Computed values

- BaSnP (barium tin phosphide) (space group #129): DFT-r2SCAN density 4.86 g/cm³, energy above competing phases 27 meV/atom, cohesive energy 3.76 eV/atom, states at Fermi level 0.35 per eV per atom
- Li-Dy-Rh-Bi compound LiDyRhBi (space group #216): DFT-r2SCAN density 10.53 g/cm³